According to PBEsol, CdCoNiIn (space group F-43m) (remark: not the ground state) has a mean atomic volume of 14.6 Å³ per atom.

At the MACE-MPA-0 (machine-learned potential) level, YPtPdIn (space group P6_3mc) shows a G_VRH of 38.45 GPa, a Hill-averaged Young's modulus of 102.6 GPa, an elastic stiffness constant C11 of 160.2 GPa, an elastic stiffness constant C12 of 80.64 GPa, an elastic stiffness constant C13 of 73.24 GPa and an elastic stiffness constant C33 of 155.3 GPa.

At the r2SCAN-L level, PdAu (space group R-3m) (4 + 4 superlattice) shows a mean atomic volume of 16.8 Å³ per atom.

According to r²SCAN, MoWAg2CuAl3 (space group P4mm) (1/1 superlattice) (remark: doubtful: the average over energy may be far from the value at the Fermi level itself, and can even change the other way) has a D(E) averaged from about 0.4 eV below to about 0.4 eV above EF of 0.554 states/eV per atom.